clean amorphous InGaZnO4, N atom (bonded to N, and to Zn of the surface) of intact adsorbed N2O, coverage 0.86 per nm²; r²SCAN on r²SCAN+rVV10 geometries (remark: one small patch, and a learned potential made the glass); Bader charge of N (ground state) 0.25 e
hydroxylated α-quartz SiO2(0001) (9.7 geminal silanols/nm²) after adsorption of 1.4 HF/nm², 1.44 nm² cell; HSE06//r²SCAN+rVV10; shift of the vacuum level from the unmodified surface (against the potential deep in the slab) -0.34 eV